Task: estimate the HSE06-D3(BJ)//r2SCAN+rVV10 result for the reaction SiH3CH3(g) → SiH2CH3* + H* (dissociative adsorption) at the two atoms of one dimer (bare Si and bare Si) on otherwise Br-terminated Si(001)-(2×1) (lateral cell area of 2.36 nm²) (remark: not checked against measurements).
Answer: precursor-state adsorption energy before reaction (negative = bound) -0.92 eV and product energy referenced to the separated reactants -2.58 eV

Q: What does ωB97M-V//r2SCAN+rVV10 with a CCSD(T) cluster correction give for the etch step (*O)SiF3 + H2O(g) → *OH + SiF3(OH)(g) (H2O breaking the last Si-O back bond; once the site has reacted with 1 HF) on α-quartz SiO2(0001) with a geminal silanol density of 9.7 × 10^14 OH/cm² (A = 1.44 nm² per surface cell) (remark: not checked against measurements)?
A: The adsorption energy of the unreacted molecule (negative = exothermic) is -0.26 eV, the reaction energy from the separated reactants to the separated products is 0.19 eV, the energy of the adsorbed products relative to the separated reactants, before desorption is -0.32 eV and the desorption energy of the gaseous reaction product is 0.51 eV.